Computed values

Calculations on a-SiOₓ, x = 1.5, with a single Co interstitial (q = +1, ensemble mean over amorphous models, lowest-energy site in each) with r2SCAN (remark: this method missed its lab check; the glass is a bond-switching model) yield a nearest-neighbor distance of Co of 2.09 Å.
Calculations on Co_Ge at a Lomer edge dislocation in germanium (Ge) (space group No. 227) (Burgers vector 1/2⟨110⟩, line along ⟨110⟩, glide plane (001), core structure: 5/7 ring, one defect per 16.1 Å of line) with r2SCAN (remark: an electronic state is unsure; the crystal between the cell's cores is strongly sheared) yield a nearest-neighbor distance of Co in bulk, q = 0 of 2.31 Å, a Lowdin charge of Co, bulk defect in charge state 0 of 0.65 e, a local magnetic moment of Co in the bulk host, charge state 0 (Hirshfeld partitioning) of 1.55 Bohr magnetons and a defect-induced volume change upon relaxation in the bulk, charge 0 of -7.3 Å³.
Calculations on Ga-site Co at an a-type TED in gallium nitride (GaN) (space group No. 186) (Burgers vector 1/3⟨11-20⟩, line along [0001], glide plane (1-100), core structure: 8 ring, one defect per 10.4 Å of line) with r2SCAN yield a nearest-neighbor distance of Co in bulk, q = -1 of 2.01 Å, a Lowdin charge of Co, bulk defect in charge state -1 of 1.22 e and a local magnetic moment of Co in the bulk host, charge state -1 (Hirshfeld partitioning) of 2.50 Bohr magnetons.